DFT results

* SiO2 on GaN(1-100), N atom (bonded to 3 Ga at 1.85 Å; 0.0 Å from the defect's centre; 0.8 Å into the GaN from the interface) at an N dangling bond (backed by three Ga) (charge -1; 0.8 Å into the GaN from the interface) in a stack: r2SCAN ΔSCF on HSE06 geometries (remark: atoms' shifts narrowly missed their lab check; one small model of the interface) N 1s XPS chemical shift relative to the average binding energy inside defect-free GaN -1.78 eV
* clean Ta(110), N atom (in H3NSi3; bonded to 3 Si, and to 2 Ta of the surface) of reacted trisilylamine (split into H3NSi3 (on Ta) and 6 × H (on Ta)), coverage = 0.81/nm2: PBEsol ΔSCF on r2SCAN+rVV10 geometries (remark: not checked against measurements; other products may be lower) N 1s BE shift from N with 3 bonded Si neighbors in SiH₃(NSi₂H₆) vapor (WF of the adsorbate-free surface added) -1.06 eV
* TiN(001)/m-HfO₂(010)/TiN(001) stack, N atom (bonded to 5 Ti at 2.01 to 2.11 Å; 2.2 Å from the defect's centre; 2.0 Å into the electrode from the electrode's outer plane) at a Ti vacancy (4.2 Å into the electrode from the electrode's outer plane) in a stack: PBEsol ΔSCF on r2SCAN geometries (remark: atoms' shifts narrowly missed their lab check; one small model of the interface; the stack has a lower, rebuilt form) change in the same atom's N 1s binding energy on introducing the defect -0.59 eV, initial-state term of ΔEB(N 1s) relative to the same atom in the defect-free model -0.51 eV, final-state contribution to the N 1s core-level shift relative to the same atom without the defect -0.08 eV
* m-zirconium dioxide, La–N complex (La_Zr–N_O), charge 0, on the O site with 4 Zr at 2.15 to 2.27 Å, atom: N with 1 O at 1.52 Å, 3 Zr at 2.11 to 2.38 Å and 1 La at 2.48 Å, part of the defect: r2SCAN ΔSCF (remark: such values missed their lab check) N 1s core-level binding energy shift relative to substitutional N on the O site in charge state -1 2.95 eV, initial-state term of ΔEB(N 1s) (reference: N on the O site, defect charge -1) 2.57 eV, core-hole screening contribution to the N 1s binding-energy shift with respect to substitutional N_O with charge -1 0.38 eV
* gaseous imidazole, N atom (bonded to H and 2 C), isolated molecule: all-electron r2SCAN ΔSCF on r2SCAN+rVV10 geometries N 1s core-level shift with respect to N bound to 3 H atoms in gaseous NH₃ 1.22 eV
* bare Pt(111), N atom (in H3N2; bonded to 2 H and N, and to Pt of the surface) of the adsorbed product of the step N2H4 → NHNH2* + H* (N2H4 dissociates at a bond to H), coverage 0.94 per nm²: PBEsol ΔSCF on r2SCAN+rVV10 geometries (remark: not checked against measurements; the program warned about the relaxation's electronic state; the product may have lower forms) EB(N 1s) + Φ(adsorbate-free surface) − EB(N 1s, N bonded to 2 H and N in N₂H₄ gas) 0.53 eV
* wurtzite gallium nitride (space group P6₃mc), Be–Li complex (Be_Ga–Liᵢ), charge 0, atom: N with 1 Be at 1.70 Å and 3 Ga at 1.94 to 1.95 Å, 1.7 Å from the defect: HSE06 ΔSCF on r2SCAN geometries (remark: such values missed their lab check) N 1s core-level shift relative to the perfect crystal -0.35 eV
* Si₂N₂O on (001)-oriented Si, N atom (bonded to 3 Si at 1.69 to 1.83 Å; 3.5 Å from the defect's centre; 0.3 Å into the Si from the interface) at an N vacancy (charge +1; 3.2 Å into the amorphous Si2N2O from the interface) in a stack: PBEsol ΔSCF on HSE06 geometries (remark: atoms' shifts narrowly missed their lab check; one small model of the interface) change in the same atom's N 1s binding energy on introducing the defect 0.63 eV, initial-state term of ΔEB(N 1s) relative to the same atom in the defect-free model 0.58 eV, final-state contribution to the N 1s core-level shift relative to the same atom without the defect 0.05 eV
* bixbyite indium(III) oxide, Mo–N complex (Mo_In–N_O), charge +2, on the In site with 6 O at 2.13 to 2.23 Å, atom: N with 1 Mo at 1.75 Å and 3 In at 2.36 to 2.45 Å, part of the defect: HSE06 ΔSCF on r2SCAN geometries (remark: such values missed their lab check) N 1s core-level binding energy shift relative to substitutional N on the O site in charge state -1 2.79 eV
* SiO2 on Si3N4, N atom (bonded to 3 Si at 1.70 to 1.71 Å; 3.3 Å from the defect's centre; 5.6 Å into the amorphous Si3N4 from the other interface) at a Si dangling bond (backed by three N) (charge -1; 6.9 Å into the amorphous Si3N4 from the interface) in a stack: PBEsol ΔSCF on HSE06 geometries (remark: atoms' shifts narrowly missed their lab check; one small model of the interface) ΔEB(N 1s) referenced to the average line position inside the a-Si₃N₄ layer without the defect -0.72 eV, initial-state component of the N 1s binding-energy shift, referenced to the average peak position inside the pristine a-Si₃N₄ -0.84 eV, core-hole screening part of the nitrogen 1s XPS peak shift from the mean position inside the defect-free amorphous Si₃N₄ layer 0.12 eV
* Si3N4 on the polar faces of Al0.25Ga0.75N, N atom (bonded to 2 Si at 1.72 Å and 1 Ga at 1.90 Å; 2.8 Å from the defect's centre; 1.2 Å into the amorphous Si3N4 from the interface at the metal face (0001) of Al0.25Ga0.75N) at an N dangling bond (backed by two Si and one Ga) (charge 0; spin moment 1 μB; 1.3 Å into the amorphous Si3N4 from the interface at the metal face (0001) of Al0.25Ga0.75N) in a stack: HSE06 ΔSCF (remark: atoms' shifts narrowly missed their lab check; one small model of the interface; the mean of any spin-split line; the carrier is trapped on other atoms nearby; includes this model's interface dipole) N 1s XPS chemical shift relative to the average binding energy inside defect-free Al₀.₂₅Ga₀.₇₅N -0.51 eV
* β-Si₃N₄(0001) surface with 6.0 NH₂ and 6.0 NH groups per nm², N atom (in C7H13HfN2; bonded to 2 C and Hf; accepting an H bond from N) of the adsorbed product of the step N-Hf(C5H5)(NMe2)2* + NH3 → N-Hf(C5H5)(NH2)(NMe2)* + HNMe2 (earlier: HfCp(NMe2)3 binds at N-H and loses NMe2 as HNMe2), coverage = 0.67/nm2: PBEsol ΔSCF on r2SCAN+rVV10 geometries (remark: not checked against measurements; the product may have lower forms) core-level N 1s binding-energy shift relative to N bonded to 2 C and Hf in gaseous HfCp(NMe2)3, a mean over 3 such atoms -1.08 eV
* hexagonal boron nitride, Al–O complex (Al_B–O_N), at the measured lattice, charge +1, atom: N with 2 B at 1.40 to 1.42 Å and 1 Al at 1.74 Å, 1.7 Å from the defect: HSE06 ΔSCF on r2SCAN geometries (remark: such values missed their lab check) N 1s core-level shift relative to the perfect crystal -0.28 eV
* SiO₂/Si(001) system with nitrogen incorporation, N atom (bonded to 3 Si at 1.73 to 1.77 Å; 2.8 Å from the defect's centre; 0.3 Å into the amorphous SiO2 from the interface) at a regular Si-Si bond with added S (charge 0; 0.9 Å into the Si from the interface) in a stack: HSE06 ΔSCF (remark: atoms' shifts narrowly missed their lab check; one small model of the interface) change in the same atom's N 1s binding energy on introducing the defect -0.11 eV
* bare, unpassivated (1̄11) surface of the monoclinic polymorph of HfO₂, N atom (in C4H12HfN2; bonded to 2 C and Hf, and to Hf of the surface) of the adsorbed product of the step Hf(NMe2)3* → Hf(NMe2)2* + NMe2* (earlier: Hf(NMe2)4 dissociates at its bond to NMe2), coverage = 0.76/nm2: r2SCAN ΔSCF on r2SCAN+rVV10 geometries (remark: not checked against measurements; the product may have lower forms) N 1s binding energy shift relative to N bonded to 2 C and one Hf in gas-phase TDMAH 0.26 eV, initial-state N 1s binding energy shift (vs. N bound to 2 C and Hf in gaseous TDMAH) 1.34 eV, N 1s BE shift, final-state part (ref. N bonded to 2 C and Hf in TDMAH gas) -1.08 eV
* bare InP(110), N atom (bonded to 3 H, and to In of the surface) of intact adsorbed NH3, coverage 0.68 per nm²: HSE06 ΔSCF on r2SCAN+rVV10 geometries (remark: not checked against measurements) N 1s core-level shift with respect to N bound to 3 H atoms in gaseous NH₃ -0.38 eV
* Si₃N₄ on (001)-oriented Si, N atom (bonded to 3 Si at 1.74 to 1.79 Å; 2.7 Å from the defect's centre; 0.4 Å into the Si from the interface) at an N vacancy with added 2 F (charge 0; spin moment 1 μB; at the interface) in a stack: HSE06 ΔSCF (remark: atoms' shifts narrowly missed their lab check; one small model of the interface; the mean of any spin-split line) change in the same atom's N 1s binding energy on introducing the defect 0.00 eV
* Ru(0001) slab with an ordered (2×2) overlayer of O adatoms in threefold hcp positions (¼ monolayer), N atom (bonded to C and Mo) of intact adsorbed Mo(NtBu)2(NMe2)2, coverage = 0.57/nm2: PBEsol ΔSCF on r2SCAN+rVV10 geometries (remark: not checked against measurements) core-level N 1s binding-energy shift (relative to N bonded to C and Mo in gaseous Mo(NtBu)2(NMe2)2, after adding the adsorbate-free surface's work function) 0.39 eV
* clean Co(0001), N atom (in C2H5N; bonded to 2 C, and to 2 Co of the surface) of the adsorbed product of the step NMe2* → MeN=CH2* + H* (earlier: NMe2 is adsorbed alone), coverage = 1.19/nm2: RPBE ΔSCF on r2SCAN+rVV10 geometries (remark: not checked against measurements; the product may have lower forms) core-level N 1s binding-energy shift (relative to N bonded to H and 2 C in gaseous HNMe2, after adding the adsorbate-free surface's work function) -1.67 eV
* hydroxylated β-Ga₂O₃(010) surface with 5.8 terminal and 5.8 bridging OH groups per nm², N atom (in C4H13N2OSn; bonded to 2 C and Sn) of the adsorbed product of the step O-Sn(NMe2)3* + H2O → O-Sn(NMe2)2(OH)* + HNMe2 (earlier: Sn(NMe2)4 binds at O-H and loses NMe2 as HNMe2), coverage = 0.73/nm2: HSE06 ΔSCF on r2SCAN+rVV10 geometries (remark: not checked against measurements; the product may have lower forms) ΔBE(N 1s) relative to N bound to 2 C and Sn in TDMASn vapor -0.24 eV
* hydroxylated wurtzite ZnO(0001) (5.6 bridging OH/nm²), N atom (bonded to 2 C and Hf, and to Zn of the surface) of intact adsorbed HfCp(NMe2)3, coverage = 0.92/nm2: r2SCAN ΔSCF on r2SCAN+rVV10 geometries (remark: not checked against measurements; the slab has an unscreened polarization field; partly dissociated, with a bond stretched by over 18%; a bond of the surface opens) core-level N 1s binding-energy shift relative to N bonded to 2 C and Hf in gaseous HfCp(NMe2)3, a mean over 3 such atoms -1.92 eV, ground-state (initial-state) contribution to the N 1s binding-energy shift relative to N bonded to 2 C and Hf in gaseous HfCp(NMe2)3, averaged over 3 such atoms -0.78 eV, final-state (screening) part of the N 1s shift relative to N bonded to 2 C and Hf in gaseous HfCp(NMe2)3, a mean over 3 such atoms -1.14 eV
* clean Cu(100), N atom (in NH2; bonded to 2 H, and to 2 Cu of the surface; one of 2 alike) of the adsorbed product of the step N2H4 → NH2* + NH2* (N2H4 dissociates at its N-N bond), coverage = 0.99/nm2: RPBE ΔSCF on r2SCAN+rVV10 geometries (remark: not checked against measurements; the product may have lower forms) EB(N 1s) + Φ(adsorbate-free surface) − EB(N 1s, N bonded to 2 H and N in N₂H₄ gas) -3.89 eV
* hydroxyl-covered (0001) face of alpha-Al₂O₃ bearing 15.3 bridged OH groups per square nanometre, N atom (in a molecule with no bond to the surface; bonded to 2 C) of intact adsorbed 1,2,4-triazole, coverage = 0.73/nm2: HSE06 ΔSCF on r2SCAN+rVV10 geometries (remark: not checked against measurements) core-level N 1s binding-energy shift (relative to N bonded to 2 C in gaseous triazole) -1.35 eV
* Si(100)-(2×1):H,OH with one of each on every dimer and all OH along the same edge of the row, N atom (in a molecule with no bond to the surface; bonded to 3 H; accepting an H bond from O, donating an H bond to O) of intact adsorbed NH3, coverage = 0.85/nm2: r2SCAN ΔSCF on r2SCAN+rVV10 geometries (remark: not checked against measurements; the surface is metastable, as it has a lower form) N 1s core-level shift with respect to N bound to 3 H atoms in gaseous NH₃ -1.33 eV, initial-state contribution to the N 1s core-level shift relative to N bonded to 3 H in gas-phase NH₃ 0.73 eV, N 1s core-level shift minus its initial-state part, relative to N bonded to 3 H in gas-phase NH₃ -2.06 eV